Simulation summary

Calculations on a (110)-oriented surface of YRhPdZn [F-43m] (film 11.4 angstroms in thickness) with LDA (remark: doubtful: it includes the strain energy of another functional's geometry) yield a surface energy σ of 1.60 J m-2.
With HSE06, we obtain for a (100) thin film of Mg2LaSnGe (thickness t ≈ 9 Å) a workfunction of 3.67 eV.
Calculations on LuNbO4 (lutetium orthoniobate) [I41/amd] with r2SCAN yield a directional harmonic mean hole mass ⟨1/mh*⟩⁻¹ of 1.485 m₀ and a median ħω of optical transitions of 8.750 eV.
With r2SCAN+D3(BJ)-ATM, we obtain for a neutral Pt vacancy (5-fold site) in Zr2RuPt3Si4 [P-4m2] (30-atom cell, from the pure elements) an E_form of 3.41 eV.